Computed values

Within DFT-HSE06, V_Si–Te_Si in Si-I (charge +1, spin 1/2, about Cs symmetry, nucleus: Si with 4 Si at 2.34 to 2.38 Å, 5.94 Å from the atom with the most spin, mean of 2 alike) (remark: the isotropic part lacks core polarization) is found to have a smallest-magnitude principal value of the ²⁹Si hyperfine tensor of -11.8 MHz, a ²⁹Si A-tensor principal component of second-largest magnitude of -12.0 MHz and a ²⁹Si principal hyperfine coupling constant of largest magnitude of -21.1 MHz.

A vacancy of Si next to interstitial H in zinc-blende SiGe in F-43m (an ordered alloy, charge -2, spin 1/2, about Cs symmetry, nucleus: Si with 4 Ge at 2.40 to 2.43 Å, 4.47 Å from the atom with the most spin, mean of 2 alike) was studied in DFT-HSE06 (remark: rough, as it's sensitive to the k-mesh; the isotropic part lacks core polarization), where its smallest-magnitude principal value of the ²⁹Si hyperfine tensor equals -6.89 MHz, its ²⁹Si A-tensor principal component of second-largest magnitude equals -6.96 MHz and its ²⁹Si principal hyperfine coupling constant of largest magnitude equals -11.6 MHz.

Within DFT-HSE06, P on Si's site next to a vacancy of Si in 4H-SiC in P63mc (4H polytype, charge 0, spin 3/2, on the hexagonal site of Si and the quasi-cubic site of Si, about Cs symmetry, nucleus: Si with 4 C at 1.83 to 1.92 Å, 4.92 Å from the atom with the most spin, mean of 2 alike) (remark: the isotropic part lacks core polarization) is found to have a smallest-magnitude principal value of the ²⁹Si hyperfine tensor of 9.15 MHz, a ²⁹Si A-tensor principal component of second-largest magnitude of 9.43 MHz and a ²⁹Si principal hyperfine coupling constant of largest magnitude of 9.79 MHz.

Within DFT-HSE06, Ge_Si–B_Si in α-quartz O2Si in P3_221 (charge 0, spin 1/2, about C1 symmetry, nucleus: Si with 4 O at 1.61 to 1.62 Å, 3.33 Å from the atom with the most spin) (remark: the isotropic part lacks core polarization) is found to have a smallest-magnitude principal value of the ²⁹Si hyperfine tensor of 0.46 MHz, a ²⁹Si A-tensor principal component of second-largest magnitude of 0.47 MHz and a ²⁹Si principal hyperfine coupling constant of largest magnitude of -0.69 MHz.